DFT results

BaYAuSe3 (space group P21/m), 197Au Mössbauer spectrum by r2SCAN+rVV10 → nuclear quadrupole splitting of Au 1.21 mm/s, principal component of the electric field gradient at the gold site 11.3 ×10²¹ V/m², Au quadrupolar asymmetry parameter ηQ 0.12